Calculated properties

CoNdSi2 (Cmcm, no. 63) | DFT-r2SCAN | average partial charge on neodymium by Bader partitioning 1.52 e | average partial charge on cobalt by Bader partitioning -0.82 e | average partial charge on silicon by Bader partitioning -0.35 e
Ag2Pd3Ca4 (C2/m, no. 12) | DFT-r2SCAN | average partial charge on calcium by Bader partitioning 1.34 e | average partial charge on palladium by Bader partitioning -1.25 e | average partial charge on silver by Bader partitioning -0.82 e
Ca4SiN4 (P-1) | DFT-r2SCAN | average partial charge on calcium by Bader partitioning 1.43 e | average partial charge on silicon by Bader partitioning 3.05 e | average partial charge on nitrogen by Bader partitioning -2.19 e
C2H5N11O2 (P-1) | r2SCAN+rVV10 | average partial charge on carbon by Bader partitioning 1.52 e | average partial charge on hydrogen by Bader partitioning 0.52 e | average partial charge on oxygen by Bader partitioning -0.46 e | average partial charge on nitrogen by Bader partitioning -0.43 e
PdCo2Te3 (P21/m, no. 11) | r2SCAN+rVV10 | average partial charge on cobalt by Bader partitioning 0.29 e | average partial charge on palladium by Bader partitioning -0.20 e | average partial charge on tellurium by Bader partitioning -0.13 e
HgSnSe (Cmcm) | r2SCAN+rVV10 | average partial charge on mercury by Bader partitioning -0.04 e | average partial charge on tin by Bader partitioning 0.87 e | average partial charge on selenium by Bader partitioning -0.83 e
Hf6ZrIn (Amm2) | DFT-r2SCAN | average partial charge on hafnium by Bader partitioning 0.13 e | average partial charge on zirconium by Bader partitioning 0.51 e | average partial charge on indium by Bader partitioning -1.32 e
Ir2Ni6V (C2/m, no. 12) | DFT-r2SCAN | average partial charge on vanadium by Bader partitioning 1.28 e | average partial charge on nickel by Bader partitioning 0.02 e | average partial charge on iridium by Bader partitioning -0.70 e
C10H16Ag2Br4N4 (P21/c, no. 14) | r2SCAN+rVV10 | average partial charge on silver by Bader partitioning 0.45 e | average partial charge on carbon by Bader partitioning 0.50 e | average partial charge on nitrogen by Bader partitioning -1.34 e | average partial charge on hydrogen by Bader partitioning 0.12 e | average partial charge on bromine by Bader partitioning -0.62 e
MnNa2RbI6 (P1, no. 1) | r2SCAN+U+rVV10 | average partial charge on rubidium by Bader partitioning 0.84 e | average partial charge on sodium by Bader partitioning 0.87 e | average partial charge on manganese by Bader partitioning 1.19 e | average partial charge on iodine by Bader partitioning -0.63 e
GdFrGeS4 (P212121, no. 19) | r2SCAN+rVV10 | average partial charge on francium by Bader partitioning 0.85 e | average partial charge on gadolinium by Bader partitioning 1.96 e | average partial charge on germanium by Bader partitioning 1.40 e | average partial charge on sulfur by Bader partitioning -1.05 e
VMnF4 (Cmmm, no. 65) | r2SCAN+U | average partial charge on manganese by Bader partitioning 1.66 e | average partial charge on vanadium by Bader partitioning 1.63 e | average partial charge on fluorine by Bader partitioning -0.82 e
Ba4AsPO (Cmcm, no. 63) | r2SCAN+rVV10 | average partial charge on barium by Bader partitioning 1.34 e | average partial charge on arsenic by Bader partitioning -1.92 e | average partial charge on phosphorus by Bader partitioning -1.95 e | average partial charge on oxygen by Bader partitioning -1.48 e
CuLa2N (Cmcm, no. 63) | DFT-r2SCAN | average partial charge on lanthanum by Bader partitioning 1.40 e | average partial charge on copper by Bader partitioning -0.96 e | average partial charge on nitrogen by Bader partitioning -1.83 e
AgYSr2 (P4mm, no. 99) | DFT-r2SCAN | average partial charge on strontium by Bader partitioning 0.75 e | average partial charge on yttrium by Bader partitioning 0.53 e | average partial charge on silver by Bader partitioning -2.04 e
Sn5Pd2Ba (Immm, no. 71) | DFT-r2SCAN | average partial charge on barium by Bader partitioning 1.30 e | average partial charge on palladium by Bader partitioning -0.81 e | average partial charge on tin by Bader partitioning 0.06 e